DFT results

| Formula | Symmetry | System | Method | Remark | ΔE_sub [eV] |
|---|---|---|---|---|---|
| cubic pyrochlore calcium pyrotantalate | - | Se substitutional on O (next to 2 Ta), substituted fraction x = 1/28 | r²SCAN+D3(BJ)-ATM | - | 6.1 |
| Mg3N4W | Pmn2_1, No. 31 | Ta substitutional on W, substituted fraction x = 1/4 | HSE06 | doubtful: it includes the strain energy of another functional's geometry | 1.0 |
| BeHg3S4 | I-42m, No. 121 | Ag substitutional on Hg (site 1 of 2), substituted fraction x = 1/24 | HSE06 | doubtful: it includes the strain energy of another functional's geometry | 1.0 |
| HfNZr2 | R-3m, No. 166 | C substitutional on N, substituted fraction x = 1/7 | SevenNet-0 (machine-learned potential) | - | 1.6 |
| famatinite-type Cu3SbSe4 | - | Ga substitutional on Cu (site 2 of 2), substituted fraction x = 1/12 | r²SCAN | - | -0.3 |
| MnP-type PdSi | Pnma | Ge substituting for Pd, 1 in 16 | BEEF-vdW | doubtful: it includes the strain energy of another functional's geometry | 2.9 |
| ordered Cd0.5Zn0.5Te | R3m, No. 160 | In substitutional on Zn, substituted fraction x = 1/7 | HSE06 | doubtful: it includes the strain energy of another functional's geometry | 1.1 |
| Rh2Pd | P-3m1 | Ag substituting for Pd, 1 in 9 | r²SCAN | - | 0.4 |
| AuClI2Rb4 | P2/m, No. 10 | F substitutional on Cl, substituted fraction x = 1/4 | HSE06 | - | -0.7 |
| Ir3Ru | P-6m2, No. 187 | Pt substitutional on Ir (next to 12 Ir), substituted fraction x = 1/27 | r²SCAN+SOC | - | 0.2 |
| CuRbTe3 | C2/c, No. 15 | Pd substitutional on Cu, substituted fraction x = 1/6 | HSE06 | doubtful: it includes the strain energy of another functional's geometry | -0.7 |
| AgCuSb | P4/nmm, No. 129 | As substitutional on Sb, substituted fraction x = 1/8 | HSE06 | doubtful: it includes the strain energy of another functional's geometry | 0.2 |
| Y2HfN3 | P-3m1 | Zr substituting for Hf, 1 in 4 | r²SCAN | - | 0.0 |
| MgP2 | Pna21 | Te substituting for P (site 2 of 2), 1 in 16 | vdW-DF2 | - | 1.3 |
| CHfNZr | P3m1, No. 156 | O substitutional on N (site 1 of 3), substituted fraction x = 1/9 | HSE06 | - | -1.3 |
| Ge4Ir | P3_121, No. 152 | Cd substitutional on Ge (site 2 of 3), substituted fraction x = 1/24 | GAM | doubtful: it includes the strain energy of another functional's geometry | 1.0 |
| AuBa2Pd4Sn3 | C222, No. 21 | Ga substitutional on Sn (5-fold site), substituted fraction x = 1/9 | PBEsol | - | 0.1 |
| InNTi3 | Pm-3m, No. 221 | Fe substitutional on In, substituted fraction x = 1/8 | PBEsol | doubtful | 0.2 |
| Y3PdAg2 | P4/mmm | Pt substituting for Pd, 1 in 4 | r²SCAN | - | -0.9 |
| Cu2La2O5 | Pbam, No. 55 | Zn substitutional on Cu, substituted fraction x = 1/8 | r²SCAN+SOC | doubtful: it includes the strain energy of another functional's geometry | -1.3 |
| AgCuHgSe4Si | I-4, No. 82 | In substitutional on Hg, substituted fraction x = 1/4 | PET-OMat-S (machine-learned potential) | - | -0.3 |
| zinc orthotitanate | P4_322, No. 95 | Si substitutional on Zn (6-fold site), substituted fraction x = 1/8 | HSE06 | doubtful: it includes the strain energy of another functional's geometry | -1.3 |
| PbS2Zn | P3m1, No. 156 | P substitutional on S (site 4 of 4), substituted fraction x = 1/16 | HSE06+D3(BJ) | doubtful: it includes the strain energy of another functional's geometry | 1.4 |
| ordered SnS0.25Se1.75 | - | Sb substitutional on Se (site 7 of 7) in a sheet, substituted fraction x = 1/21 | HSE06 | doubtful | 2.0 |
| chalcopyrite BCuS2 | - | Mn substitutional on Cu, substituted fraction x = 1/8 | PET-OMat-S (machine-learned potential) | - | 0.8 |
| ordered Hg0.25Zn0.75Te | Pmn2_1, No. 31 | S substitutional on Te (site 1 of 3), substituted fraction x = 1/16 | MACE-MPA-0 (machine-learned potential) | - | -0.2 |
| Zr2IrNi3Si4 | P-4m2 | Ta substituting for Zr, 1 in 8 | SCAN+rVV10 | doubtful: it includes the strain energy of another functional's geometry | 2.3 |
| InGa7TeSe7 | P3m1 | Sb substituting for Se (site 3 of 7), 1 in 21 | N12 | doubtful: it includes the strain energy of another functional's geometry | 1.8 |
| ordered Cd0.125Hg0.5Zn0.375Te | Cm, No. 8 | Sb substitutional on Hg (site 1 of 4), substituted fraction x = 1/12 | optPBE-vdW | doubtful: it includes the strain energy of another functional's geometry | 1.0 |
| PdTi2Zn | F-43m, No. 216 | In substitutional on Zn, substituted fraction x = 1/8 | HSE06 | - | -0.5 |
| ordered Ga0.75Al0.25As0.5Sb0.5 | Pm, No. 6 | Zn substitutional on Ga (site 3 of 3), substituted fraction x = 1/12 | LDA | doubtful: it includes the strain energy of another functional's geometry | 0.5 |
| Sb2Se2Te | R3m, No. 160 | Bi substitutional on Sb (next to 6 Se), substituted fraction x = 1/14 | HSE06+D3(BJ) | doubtful: it includes the strain energy of another functional's geometry | -0.4 |